Computed values

With DFT-HSE06, we obtain for K2LiP (P63/mmc) a computed Eg^dir of 1.36 eV.
Calculations on K2O4Zn3 (C2/c) with DFT-HSE06 yield a computed Eg^dir of 3.18 eV.
With r²SCAN+D4, we obtain for TiOF (P21/c) (no spin) a computed Eg^dir of 0.43 eV.
Calculations on AlO3Sc (R3c) with r²SCAN+rVV10 yield a computed Eg^dir of 5.38 eV.
Calculations on Ge2S3Te (C2) with DFT-HSE06 yield a computed Eg^dir of 2.55 eV.
Calculations on Cl4Cs2Zn (P21/m) with DFT-HSE06 yield a computed Eg^dir of 6.03 eV.
With DFT-HSE06, we obtain for O6Pr6S5 (Amm2) (remark: 4f levels left out) a computed Eg^dir of 2.82 eV.
Calculations on CaMg2F6 (P-31m) with DFT-HSE06 yield a computed Eg^dir of 9.57 eV and a mass density of 2.96 g/cm3.